PBEsol gives Nb1 S2 (space group #136) a formation energy from the elements of -0.95 eV per atom. As measured, Nb1 S2 (phase not stated) has a formation enthalpy of -356 kJ/mol (298.15 K).
MACE-MPA-0 (machine-learned potential) predicts that an ultrathin sheet of Co1 I2 (space group #164) (1 monolayer) (remark: doubtful: it includes the strain energy of another functional's geometry) has a formation energy from the elements of -0.16 eV per atom.
r²SCAN gives Li2 Nb1 O6 Ta1 (space group #146) (remark: doubtful: it includes the strain energy of another functional's geometry) a formation energy from the elements of -2.87 eV per atom.
PBE gives Hg1 Sn1 Ta6 (space group #200) a formation energy from the elements of 0.13 eV per atom.
PBE gives Cr1 Ge2 Si2 W1 (space group #38) a formation energy from the elements of -0.09 eV per atom.
PBE gives HgSbS2Cl (space group Pnma) a formation energy from the elements of -0.34 eV per atom.
PBE predicts that K1 Na1 O6 Sb2 (space group #146) has a formation energy from the elements of -1.63 eV per atom.
PBEsol+D3 gives Al3 Ga4 In1 N8 (space group #166) (remark: doubtful: it includes the strain energy of another functional's geometry) a formation energy from the elements of -0.77 eV per atom.
optB88-vdW predicts that half-Heusler ZrPtSn (remark: doubtful: it includes the strain energy of another functional's geometry) has a formation energy from the elements of -0.97 eV per atom.
LDA gives O4 Pd1 W1 (space group #65) (remark: doubtful: it includes the strain energy of another functional's geometry) a formation energy from the elements of -1.70 eV per atom.
PET-MAD-S 1.6 (machine-learned potential) gives a sheet of GeSb2Te4 (space group R3m) (1 layer) (remark: doubtful: it includes the strain energy of another functional's geometry) a formation energy from the elements of -0.09 eV per atom.
PBE gives Ga1 In2 O6 Sc1 (space group #146) (remark: doubtful: it includes the strain energy of another functional's geometry) a formation energy from the elements of -2.05 eV per atom.